DFT results

compound & space group & functional & electrons per atom (filled shells, Cs 5p) & band centre from the valence band top (filled shells, Cs 5p) [eV] & electrons per atom (filled shells, Pb 6s) & band centre from the valence band top (filled shells, Pb 6s) [eV] & electrons per atom (filled shells, Pb 6p) & electrons per atom (filled shells, Rh 4d) \\
\hline
CsPbRhCl₆ & P312, No. 149 & r²SCAN+rVV10 & 6.0 & -7.22 & 2.0 & -6.43 & 1.2 & 7.6 \\